Calculations on neutral V$_{Ta}$ in ordered Ta$_{0.5}$Nb$_{0.5}$S$_{0.5}$Se$_{1.5}$ in P3m1 (simulation box of 24 atoms) with DFT-LDA yield a D(E) averaged from about 0.4 eV below to about 0.4 eV above E$_F$ of 0.586 states/eV per atom.
Calculations on Ga4Sb3As in P-43m with DFT (PBE) yield a D(E) averaged from about 0.4 eV below to about 0.4 eV above E$_F$ of 0.045 states/eV per atom, a maximum zone-centre phonon frequency ω$_{max}$ of the modelled cell of 220.1 cm-1 and an enthalpy of mixing ΔH$_{mix}$ from the F$\bar{4}$3m end members GaSb and GaAs of 21.00 meV atom⁻¹.
With DFT (PBE), we obtain for TiVMnFe in P4mm a D(E) averaged from about 0.4 eV below to about 0.4 eV above E$_F$ of 0.491 states/eV per atom.
With DFT (PBE), we obtain for neutral Sn$_{Ti}$ (site 2 of 3) in Ti$_5$SnN$_6$ in C2/m (simulation box of 24 atoms) a D(E) averaged from about 0.4 eV below to about 0.4 eV above E$_F$ of 0.462 states/eV per atom.
Calculations on neutral V$_{Se}$ (site 3 of 4) in NbSeTe in P3m1 (simulation box of 36 atoms) with rev-vdW-DF2 yield a D(E) averaged from about 0.4 eV below to about 0.4 eV above E$_F$ of 0.672 states/eV per atom.
Calculations on neutral Si$_{Pt}$ in Pt$_2$Si$_3$ in P6$_3$/mmc (simulation box of 40 atoms) with DFT (PBE) yield a D(E) averaged from about 0.4 eV below to about 0.4 eV above E$_F$ of 0.291 states/eV per atom.
With PW91, we obtain for Cu$_{Ni}$ (site 2 of 3) in Ti$_3$Ni$_3$Al$_2$ in Pm (16.7% Cu-doped) a D(E) averaged from about 0.4 eV below to about 0.4 eV above E$_F$ of 0.981 states/eV per atom.
Calculations on NaZnH$_3$ in Pm$\bar{3}$m with WC yield a D(E) averaged from about 0.4 eV below to about 0.4 eV above E$_F$ of 0.063 states/eV per atom.
Calculations on neutral F$_{i}$ in WZrSb$_2$Cl$_2$ in P$\bar{6}$m2 (simulation box of 24 atoms) with rev-vdW-DF2 yield a D(E) averaged from about 0.4 eV below to about 0.4 eV above E$_F$ of 0.459 states/eV per atom.
With PW91, we obtain for AlBP2 in C2/m a D(E) averaged from about 0.4 eV below to about 0.4 eV above E$_F$ of 0.083 states/eV per atom.
Calculations on Sb$_{Sn}$ (site 2 of 6) in Sn$_6$Ge$_3$Si$_5$ in Cm (16.7% Sb-doped) with r2SCAN meta-GGA yield a D(E) averaged from about 0.4 eV below to about 0.4 eV above E$_F$ of 0.231 states/eV per atom.
Calculations on Ga$_{Sn}$ in SnPtSe$_4$ in P$\bar{3}$m1 (1 of 4 replaced) with vdW-DF-C09 yield a D(E) averaged from about 0.4 eV below to about 0.4 eV above E$_F$ of 0.215 states/eV per atom.
With DFT (PBE), we obtain for neutral Hf$_{Zr}$ (next to 6 N) in Hf$_3$Zr$_3$CN$_5$ in P2/m (simulation box of 24 atoms) a D(E) averaged from about 0.4 eV below to about 0.4 eV above E$_F$ of 0.283 states/eV per atom.
With r2SCAN meta-GGA, we obtain for Ta$_2$VNb$_3$C$_6$ in C2/m a D(E) averaged from about 0.4 eV below to about 0.4 eV above E$_F$ of 0.358 states/eV per atom.
Calculations on Ge with GFN1-xTB (tight binding) yield a D(E) averaged from about 0.4 eV below to about 0.4 eV above E$_F$ of 0.058 states/eV per atom.
Calculations on Zr$_4$H$_7$O in P$\bar{4}$3m with WC (remark: doubtful) yield a D(E) averaged from about 0.4 eV below to about 0.4 eV above E$_F$ of 0.293 states/eV per atom.